{"formula": "amorphous InGaZnO_x (In/Ga/Zn molar ratio 1/3/2)", "case": "Ga atom (bonded to 5 O; 3.84 Å from the defect) at an O vacancy holding one H (charge +1; as H on metal; the missing O was bonded to 1 Ga and 3 Zn; nearest metals Ga at 1.7 Å, Zn at 2.1 Å, Zn at 2.1 Å, Zn at 2.3 Å and Ga at 3.0 Å)", "xc": "DFT (r2SCAN)", "remark": "such values missed their lab check; a learned potential made the glass", "NQCC C_Q for Ga-71 [MHz]": -19.0, "electric-field-gradient (EFG) asymmetry η": 0.82}
{"formula": "amorphous In-Ga-Zn oxide (In:Ga:Zn = 1:2:1)", "case": "O atom (bonded to 2 Ga and 1 Zn at 1.83 to 2.03 Å), defect-free, quenched sample 4", "xc": "DFT (r2SCAN)", "remark": "such values missed their lab check; a learned potential made the glass", "¹⁷O quadrupolar coupling constant C_Q [MHz]": -5.50, "electric-field-gradient (EFG) asymmetry η": 0.74}
{"formula": "reactant-side complex (gas-phase ligand exchange, SiH3N(CH3)2 + AlCl3 → SiH2ClN(CH3)2 + AlHCl2)", "case": "singlet", "xc": "r2SCAN-D4//ωB97X-D3(BJ)", "remark": "not checked against measurements", "H_rel (298 K, separated reactants as zero) [kJ/mol]": -152.7}
{"formula": "conversion of [Hf(OH)2(H2O)6]²⁺ to [Hf(C6H6O7)(H2O)5]²⁺ in water with uptake of one C6H8O7 and loss of 3 H2O", "case": "ligand, in any protonation state: citrate", "xc": "ωB97M-V/C-PCM//B3LYP-D4 with no outer waters", "remark": "not checked against measurements, and ωB97M-V/SMD's mean absolute error on binding constants is 8.1 log units", "common logarithm of the reaction equilibrium constant at 25 °C": 7.9}
{"formula": "hydroxylated monoclinic ZrO2(-111) with 4.5 bridging OH nm⁻²", "case": "reaction O-H* + Ru(tmm)(CO)3 → O-Ru(CO)3(tmm·H)* (Ru(tmm)(CO)3 = tricarbonyl(trimethylenemethane)ruthenium) at a full inhibitor layer of butylphosphonic acid (bound by BuPO3H2 + OH* → PC4H10O3* + H2O; 4.5 per nm²), less one molecule per cell,, 1.33 nm² cell, gas at 10 Pa", "xc": "transition-state theory on HSE06-D3(BJ)//r2SCAN+rVV10", "remark": "not checked against measurements; a higher saddle may lie on the way; from a constrained structure, not a true saddle; the reference layer relaxed to a lower form; the true top may be higher; with estimated vibrations", "decadic logarithm of the rate coefficient in s⁻¹ for reaction out of the adsorbed state at 250 °C": -18.7}
{"formula": "B4 zinc oxide", "case": "gallium–vacancy defect pair (Ga_{Zn}–V_{Zn}), charge +1, spin 1, about Cs symmetry, nucleus: Ga with 4 O at 1.81 to 1.90 Å, part of the defect, 4.77 Å from the atom with the most spin", "xc": "hybrid DFT (HSE06)", "e²qQ/h for ⁶⁹Ga [MHz]": -20.3, "EFG asymmetry (Vxx − Vyy)/Vzz": 0.52, "site spin magnetisation (Voronoi-cell integration) [electrons]": 0.000}
{"formula": "a stack of monoclinic ZrO2(010) between TiN(001) electrodes", "xc": "hybrid DFT (HSE06)", "remark": "one small model of the interface", "Bader electron transfer from oxide to electrode per interface area [per nm²]": -0.94}
{"formula": "Si(100)(2×1) with two Cl atoms per dimer (one on each Si)", "case": "etch step (*Ge)2(*SiCl)SiCl + HCl(g) → (*Ge)(*SiCl)SiCl2 + *GeH (HCl breaking the Si-Ge back bond; Ge in place of two of the site's Si neighbours), 1.18 nm² cell", "xc": "rev-vdW-DF2//r2SCAN+rVV10", "remark": "not checked against measurements", "energy of adsorption before reaction (negative = favourable) [eV]": -0.15, "energy change on forming the product from the separated reactants [eV]": 0.24}
{"formula": "clean Ir(111) surface", "case": "surface Ir atom (bonded to 9 Ir, and to Mo of the adsorbate; 0.2 Å above the adsorbate-free surface's top heavy atom) beside intact adsorbed MoF6, coverage 0.98 per nm²", "xc": "r2SCAN ΔSCF on r2SCAN+rVV10 geometries", "remark": "its lab check passed, but had no case like this; partly dissociated, with a bond stretched by over 18%", "Ir 4f7/2 core-level binding energy relative to EF (calibrated against one experimental peak) [eV]": 60.67, "Ir 4f7/2 binding energy shift relative to the substrate peak [eV]": -0.13, "initial-state contribution to the Ir 4f7/2 core-level shift relative to the substrate peak [eV]": -0.45, "ΔBE_final(Ir 4f7/2) vs. substrate peak [eV]": 0.32}
{"formula": "amorphous InGaZnO4 with 6.9 OH per nm²", "case": "reaction O-H* + O-SiH2(NEt2)* → (O)2SiH2* + HNEt2 (later ligand exchange; following O-H* + SiH2(NEt2)2 → O-SiH2(NEt2)* + HNEt2; the grafted Si is bonded to one O of the surface), 1.16 nm² cell", "xc": "ωB97M-V//r2SCAN+rVV10", "remark": "not checked against measurements; may be largely strain; one patch of a glass that a learned potential made", "E_rxn to fully separated products [eV]": 1.65, "reaction energy to the adsorbed products, before desorption [eV]": 0.72, "energy needed to release the adsorbed product into the gas phase [eV]": 0.93}
{"formula": "aqueous half-reaction [V(H2O)6]³⁺ + e⁻ ⇌ [V(H2O)6]²⁺", "xc": "PBE0-D3(BJ)/SMD//B3LYP-D4 with no outer waters and a literature proton hydration energy", "remark": "the same calculation in ωB97M-V/SMD missed its lab check; the method's mean absolute error on like measurements is 0.38 V", "standard electrode potential vs SHE [V]": 0.57}
{"formula": "α-cristobalite SiO2(101) with 4.9 single silanols per nm²", "case": "C atom (in C9H24HfN3O3; bonded to H, N, C and O) of the adsorbed product of the step O-Hf(NEtMe)3* + O3 → O-Hf(NEtMe)2(NMeCHMe-OOOH)* (earlier: Hf(NEtMe)4 binds at O-H and loses NEtMe as HNEtMe), coverage 0.61 per nm²", "xc": "PBEsol ΔSCF on r2SCAN+rVV10 geometries", "remark": "its lab check passed, but had no case like this; the product may have lower forms", "C 1s binding energy (referenced to the vacuum level of the adsorbate-free surface, calibrated to one measured line) [eV]": 292.30}
{"formula": "reaction AlH2(iPr-amd)* → AlH2* + iPr-amd* on Al-terminated θ-CuAl2(001)", "case": "iPr-amd: N,N'-diisopropylacetamidinate", "xc": "optB88-vdW//rev-vdW-DF2", "remark": "this method puts whole depositions too far uphill", "surface reaction energy ΔE, each adsorbate in its own cell [eV]": 0.06}
{"formula": "amorphous Si3N4 with 4.3 NH2 and 4.3 NH per nm²", "case": "surface N atom (bonded to H and Si, and to O of the adsorbate; 0.5 Å below the adsorbate-free surface's top heavy atom) beside reacted O2 (split into O (on N) and O (on Si)), coverage 0.86 per nm²", "xc": "r2SCAN+rVV10", "remark": "one small patch, and a learned potential made the glass; the surface is metastable, as it has a lower form; other products may be lower", "r(N-H) [angstrom]": 1.02, "r(N-Si) [angstrom]": 1.76, "distance from surface N to the bonded O atom of the adsorbate [angstrom]": 1.32}
{"formula": "(110) surface of molybdenum with a 2×1 superstructure of oxygen in threefold hollows at half-monolayer coverage", "case": "O atom (bonded to 2 H, and to Mo of the surface) of intact adsorbed H2O, coverage 0.89 per nm²", "xc": "r2SCAN on r2SCAN+rVV10 geometries", "ground-state q_Bader(O) [e]": -1.28, "Bader charge on O in the core-hole state, including the charge of the hole [e]": -1.36, "extra electrons in the adsorbate's Bader volumes with the core hole relative to the ground state (overestimate of charge transfer)": 0.40}
{"formula": "amorphous InGaZnO_x (In/Ga/Zn molar ratio 2/1/1)", "case": "In atom (with a share of the trapped electrons; neighbours O at 2.10, 2.19, 2.20 and 2.24 Å; nearest metal In at 2.99 Å; 2.86 Å from the defect) at interstitial H (charge -1; as a hydroxyl; nearest metals Ga at 2.3 Å, Zn at 2.5 Å, In at 2.7 Å, In at 2.8 Å and Zn at 2.8 Å)", "xc": "r2SCAN ΔSCF", "remark": "not checked against measurements; a learned potential made the glass; it may ionize in a larger cell; metals trap two of the electrons, and in HSE06 such forms are almost never as stable as charge +1; includes a lasting rearrangement of the glass; without the cell's charged background, about 0.2 eV higher per unit of positive charge", "In 3d BE shift vs. mean In BE of the defect-free film [eV]": -0.43}